| Formula | Symmetry | Case | Functional | Remark | Result |
|---|---|---|---|---|---|
| GaAs | - | hafnium dopant on a gallium site, net spin 0 μB at charge +1 and 1 μB at charge 0 | r²SCAN | one charge would lose its carrier to a band; such barriers missed their lab check, and real ones can be far lower | height of the crossing point above the initial-state minimum in the configuration coordinate diagram, electron capture at q = +1 0.14 eV; nonradiative electron capture barrier in the Marcus approximation, charge state +1 before capture 0.14 eV |
| GaN | - | vacant gallium site, net spin 2 μB at charge -1 and 1 μB at charge -2 | HISS | from an extrapolated curve; such barriers missed their lab check, and real ones can be far lower | height of the crossing point above the initial-state minimum in the configuration coordinate diagram, electron capture at q = -1 0.40 eV; hole capture barrier Eb (classical, CCD, initial charge state q = -2) 1.03 eV |
| InGaZnO4 | #10 | tin-vacancy pair (Sn_In–Va_O), with its cations ordered, on the In site with 6 O neighbours at a mean 2.19 Å and the O site with 1 Ga + 3 In neighbours at a mean 2.15 Å, net spin 0 μB at charge +3 and 1 μB at charge +2, in a metastable form at charge +2 | HSE | one charge is never the lowest (negative U); the pair isn't bound at some charges; one vibration describes it poorly; such barriers missed their lab check, and real ones can be far lower | hole capture barrier Eb (classical, CCD, initial charge state q = +2) 0.86 eV |
| β-Si3N4 | #176 | germanium dopant on a nitrogen site, on the N site with 3 Si neighbours at a mean 1.74 Å, net spin 0 μB at charge +3 and 1 μB at charge +2, in a metastable form at charge +2 | HSE | it has rearranged away from the named sites; one charge is never the lowest (negative U); such barriers missed their lab check, and real ones can be far lower | hole capture barrier Eb (classical, CCD, initial charge state q = +2) 0.00 eV; Marcus activation energy for hole capture by the defect in charge state +2 0.00 eV |
| 4H-SiC | P63mc | B on Si's site next to a vacancy of C, on the hexagonal site of C and the quasi-cubic site of Si, net spin 1 μB at charge 0 and 0 μB at charge -1 | HSE | such barriers missed their lab check, and real ones can be far lower | height of the crossing point above the initial-state minimum in the configuration coordinate diagram, electron capture at q = 0 0.01 eV; nonradiative electron capture barrier in the Marcus approximation, charge state 0 before capture 0.00 eV |
| diamond cubic Si | Fd-3m | interstitial B, net spin 1 μB at charge 0 and 0 μB at charge -1 | HISS | one charge is never the lowest (negative U); from an extrapolated curve; such barriers missed their lab check, and real ones can be far lower | hole capture barrier Eb (classical, CCD, initial charge state q = -1) 0.64 eV |
| monoclinic HfO2 | P21/c | In on Hf's site next to a vacancy of O, on the O site with 3 Hf neighbours at a mean 2.08 Å, net spin 1 μB at charge 0 and 0 μB at charge -1 | r²SCAN | one charge is never the lowest (negative U); one vibration describes it poorly; such barriers missed their lab check, and real ones can be far lower | height of the crossing point above the initial-state minimum in the configuration coordinate diagram, electron capture at q = 0 0.13 eV; nonradiative electron capture barrier in the Marcus approximation, charge state 0 before capture 0.08 eV |
| cubic In2O3 | - | sulfur dopant on an oxygen site, net spin 1 μB at charge +1 and 0 μB at charge 0 | DD-r²SCAN | one charge is never the lowest (negative U); such barriers missed their lab check, and real ones can be far lower | height of the crossing point above the initial-state minimum in the configuration coordinate diagram, electron capture at q = +1 0.06 eV; nonradiative electron capture barrier in the Marcus approximation, charge state +1 before capture 0.17 eV |
| α-quartz SiO2 | - | interstitial iron atom, net spin 4 μB at charge +2 and 3 μB at charge +1 | HSE | the carrier changes its orbital on the way; a real capture probably passes through an excited state; one vibration describes it poorly; from an extrapolated curve; such barriers missed their lab check, and real ones can be far lower | hole capture barrier Eb (classical, CCD, initial charge state q = +1) 1.78 eV |
| beta-Ga2O3 | C2/m | vacancy of O next to interstitial H, on the O site with 4 Ga neighbours at a mean 2.01 Å, net spin 0 μB at charge +3 and 1 μB at charge +2, in a metastable form at charge +2 | HSE | one charge is never the lowest (negative U); the pair isn't bound at some charges; from an extrapolated curve; such barriers missed their lab check, and real ones can be far lower | height of the crossing point above the initial-state minimum in the configuration coordinate diagram, electron capture at q = +3 0.03 eV; nonradiative electron capture barrier in the Marcus approximation, charge state +3 before capture 0.04 eV |
| alpha-Al2O3 | #167 | phosphorus dopant on an oxygen site, net spin 1 μB at charge +2 and 0 μB at charge +1, in a metastable form at charge +1 | HSE | one charge is never the lowest (negative U); such barriers missed their lab check, and real ones can be far lower | height of the crossing point above the initial-state minimum in the configuration coordinate diagram, electron capture at q = +2 2.41 eV; Marcus activation energy for hole capture by the defect in charge state +1 0.28 eV |
| zincblende SiGe | - | palladium dopant on a silicon site, an ordered alloy, net spin 1 μB at charge +1 and 0 μB at charge 0 | DD-r²SCAN | the same atoms are lower as another defect; the spin is unsure; from an extrapolated curve; such barriers missed their lab check, and real ones can be far lower | hole capture barrier Eb (classical, CCD, initial charge state q = 0) 0.05 eV |